Calculated properties

Cu (fcc) sigma-9 (221)[1-10] symmetric tilt boundary containing Sb (on a Cu site at a distance of 0.5 Å from the grain boundary plane, 1 solute atom per 0.77 nm² of boundary) was studied in DFT (r2SCAN) (remark: this method missed its lab check), where its solute segregation energy, referenced to a substitutional site in bulk Cu (negative values favour segregation) equals -0.35 eV.